DFT results

When a Zn atom (neighbours O at 1.96, 2.04 and 2.35 Å; H at 1.60 Å; nearest metal Ga at 2.64 Å; 1.6 Å from the defect) at an O vacancy with one H 2.2 Å away (charge -1; as H on metal; the missing O was bonded to 1 Ga and 3 Zn; the metals nearest to the vacant site are Ga at 1.5 Å, Zn at 1.7 Å, Zn at 1.8 Å, Zn at 2.0 Å and Ga at 3.3 Å) in amorphous gallium-zinc oxide (1:1 Ga:Zn) is calculated with HSE06 on r²SCAN geometries (remark: such values missed their lab check; a learned potential made the glass; metals trap two of the electrons), the zinc-67 quadrupolar coupling C_Q is -28.5 MHz and the quadrupole asymmetry parameter η is 0.68.
We ran r²SCAN with semicore states on a Zn atom (bonded to 5 O at 1.87 to 2.41 Å) in amorphous In-Ga-Zn oxide (In:Ga:Zn = 1:3:6) (defect-free, quenched sample 8) (remark: such values missed their lab check; a learned potential made the glass) and found that its zinc-67 quadrupolar coupling C_Q is -32.1 MHz.
When a Zn atom (bonded to 4 O; 3.64 Å from the defect) at an O vacancy (charge 0; the missing O was bonded to 1 Ga and 2 Zn; nearest metals Zn at 1.3 Å, Ga at 1.6 Å, Zn at 2.2 Å, Zn at 3.4 Å and Ga at 3.4 Å) in amorphous gallium-zinc oxide (1:2 Ga:Zn) is calculated with LAK on r²SCAN geometries (remark: such values missed their lab check; a learned potential made the glass; the sign means little, as η is near 1), the zinc-67 quadrupolar coupling C_Q is 18.2 MHz.
When a Zn atom (bonded to 4 O; 2.95 Å from the defect) at interstitial H (charge -1; as H on metal; nearest metals Zn at 1.8 Å, In at 2.0 Å, In at 2.1 Å, Zn at 2.9 Å and Zn at 2.9 Å) in amorphous indium-zinc oxide (1:2 In:Zn) is calculated with DFT (r2SCAN) (remark: such values missed their lab check; a learned potential made the glass; usually not the lowest form at this charge; includes a lasting rearrangement of the glass; the sign means little, as η is near 1), the zinc-67 quadrupolar coupling C_Q is 25.5 MHz and the quadrupole asymmetry parameter η is 0.98.
When a Zn atom (bonded to 4 O; 3.25 Å from the defect) at an O vacancy holding one H (charge +1; as H on metal; the missing O was bonded to 2 Ga and 2 Zn; nearest metals Ga at 2.2 Å, Zn at 2.4 Å, Ga at 2.4 Å, Zn at 2.6 Å and Ga at 3.5 Å) in amorphous gallium-zinc oxide (2:1 Ga:Zn) is calculated with LAK on r²SCAN geometries (remark: such values missed their lab check; a learned potential made the glass), the zinc-67 quadrupolar coupling C_Q is -24.5 MHz.
When a Zn atom (bonded to 4 O; 3.37 Å from the defect) at an O vacancy (charge +2; the missing O was bonded to 4 Zn; nearest metals Zn at 1.5 Å, Zn at 1.9 Å, Zn at 2.8 Å, Zn at 2.9 Å and Zn at 3.0 Å) in amorphous In-Zn oxide (In:Zn = 1:3) is calculated with HSE06 on r²SCAN geometries (remark: such values missed their lab check; a learned potential made the glass; includes a lasting rearrangement of the glass), the zinc-67 quadrupolar coupling C_Q is 17.5 MHz.